Simulation summary

| compound | case | functional | remark | result |
|---|---|---|---|---|
| α-cristobalite SiO2(101) surface with 4.9 single silanol groups per nm² | C atom (in C16H42N4Zr; bonded to 2 H, N and C; one of 8 alike) of reacted Zr(NEt2)4 (turned into C16H42N4Zr (with H2 from the slab, on O)), surface coverage 0.61 nm⁻² | r2SCAN ΔSCF on r2SCAN+rVV10 geometries | not checked against measurements; other products may be lower | core-level C 1s binding-energy shift (relative to C bonded to 2 H, N and C in gaseous Zr(NEt2)4) 0.76 eV; initial-state part of the C 1s shift (relative to C bonded to 2 H, N and C in gaseous Zr(NEt2)4) 1.37 eV; final-state (screening) part of the C 1s shift (relative to C bonded to 2 H, N and C in gaseous Zr(NEt2)4) -0.61 eV |
| bare Ir(111) | C atom (in C14H17Ru; bonded to C and Ru, and to 3 Ir of the surface) of reacted Ru(EtCp)2 (split into C14H17Ru (on Ir) and H (on Ir)), coverage 0.98 per nm² | PBEsol ΔSCF on r2SCAN+rVV10 geometries | not checked against measurements; other products may be lower | EB(C 1s) + Φ(adsorbate-free surface) − EB(C 1s of C bonded to H, 2 C and Ru in gaseous Ru(EtCp)2, heavy neighbors at 1.43, 1.43 and 2.18 Å) 0.09 eV |
| alpha-aluminium oxide | C substituting for O, charge +2, atom: C with 2 O at 1.54 to 1.60 Å and 3 Al at 2.02 to 2.14 Å, part of the defect | PBEsol ΔSCF on r2SCAN geometries | such values missed their lab check; less sure, as charge may have moved towards the hole | C 1s core-level binding energy shift relative to substitutional C on the Al site in charge state +1 -4.51 eV |
| pristine (001) facet of C54-type TiSi2 | C atom (bonded to H and 2 C, and to Ti of the surface; one of 3 alike) of intact adsorbed Pt(MeCp)Me3, surface coverage 0.64 nm⁻² | PBEsol ΔSCF on r2SCAN+rVV10 geometries | not checked against measurements; the thin slab distorts; the surface is metastable, as it has a lower form; partly dissociated, with a bond stretched by over 18%; at best metastable, as a reacted form is lower | core-level C 1s binding-energy shift (relative to C bonded to H, 2 C and Pt in gaseous Pt(MeCp)Me3, 1.41, 1.43 and 2.33 Å from its heavy neighbours, after adding the adsorbate-free surface's work function) -1.98 eV |